With rVV10, we obtain for TiPt2S5Se (P3m1) a C44 of 18.69 GPa and a VRH Poisson's ratio of 0.242.

With PET-OMat-S+D3(BJ) (machine-learned potential), we obtain for SrZnAsI (R-3m) a C44 of 9.51 GPa and a VRH Poisson's ratio of 0.266.

Calculations on Ta3Cr2 (I4/mmm) with PET-OMat-S (machine-learned potential) yield a C44 of 42.37 GPa, a VRH Poisson's ratio of 0.372, a longitudinal sound speed in the polycrystalline material of 4.558 km/s, a S-wave velocity of the polycrystalline material of 2.060 km/s and a Debye temperature from elastic constants of 277.1 K.

With SevenNet-l3i5 (machine-learned potential), we obtain for Zr6NiIn2 (P-62m) a C44 of 31.16 GPa, a VRH Poisson's ratio of 0.384, a longitudinal sound speed in the polycrystalline material of 4.206 km/s, a S-wave velocity of the polycrystalline material of 1.823 km/s and a Debye temperature from elastic constants of 219.4 K.

With MACE-MPA-0 (machine-learned potential), we obtain for Hf2CSe (R3m) a C44 of 97.65 GPa, a VRH Poisson's ratio of 0.256, a longitudinal sound speed in the polycrystalline material of 5.077 km/s, a S-wave velocity of the polycrystalline material of 2.907 km/s and a Debye temperature from elastic constants of 382.2 K.

Calculations on Ta2HfC2Si (I4mm) with PET-MAD-S 1.6 (machine-learned potential) yield a C44 of 49.02 GPa, a VRH Poisson's ratio of 0.330, a longitudinal sound speed in the polycrystalline material of 4.999 km/s, a S-wave velocity of the polycrystalline material of 2.521 km/s and a Debye temperature from elastic constants of 346.3 K.

With PET-OMat-S (machine-learned potential), we obtain for TiNiCo5 (P4/mmm) a C44 of 72.72 GPa and a VRH Poisson's ratio of 0.380.

With PET-OMAD-S+D3(BJ) (machine-learned potential), we obtain for InGaAl2Sb4 (P-4m2) a C44 of 33.05 GPa, a VRH Poisson's ratio of 0.296, an empirical-model Hv of 3.730 GPa, a longitudinal sound speed in the polycrystalline material of 4.066 km/s, a S-wave velocity of the polycrystalline material of 2.189 km/s and a Debye temperature from elastic constants of 236.2 K.